Fe2Pt3Co in P4/mmm, tetragonal
functional: r2SCAN+rVV10
electronic density of states near the Fermi level (within about 0.4 eV): 0.663 states/eV per atom
spin polarisation near the Fermi level: -56.42 %
maximum local spin moment: 3.278 μ_B